DFT results

We ran r2SCAN+SOC on Ga at the Cd position (site 1 of 3) in trigonal Cd3 Se2 Te4 Zn3 [P3m1, trigonal] (substitution level 1/12) (remark: doubtful: it includes the strain energy of another functional's geometry) and found that its substitution energy E_sub is 1.0 eV.
We ran PET-OMAD-S (machine-learned potential) on Bi at the Mo position in trigonal Mo1 N1 [P3m1, trigonal] (substitution level 1/18) and found that its substitution energy E_sub is 4.7 eV.